{"formula": "interstitial O at the asymmetric 52.2° grain boundary (3 -4 0)/(2 -11 10) (Σ75) in bcc Mo", "case": "site ranked 1 of 142 from the most stable by a learned potential, 0.67 solute atoms per nm²", "xc": "r²SCAN", "minimum O–Mo separation [Å]": 2.05, "Bader charge q_B of the O impurity [e]": -1.24, "Voronoi volume of the oxygen solute atom [Å^3]": 12.0}